DFT results

With r2SCAN on r2SCAN+rVV10 geometries, we obtain for a surface F atom (bonded to 2 Hf, and to Hf of the adsorbate; 0.1 Å above the adsorbate-free surface's top heavy atom) beside intact adsorbed HfCl4 on fluorinated monoclinic HfO2(001), with 7.6 bridging F per nm² (coverage 0.95 per nm²) (remark: one of several forms of this termination; the surface is metastable, as it has a lower form) an initial-state Bader charge of F (no core hole) of -0.78 e and a q_Bader(F) with the core hole (hole charge included) of -0.05 e.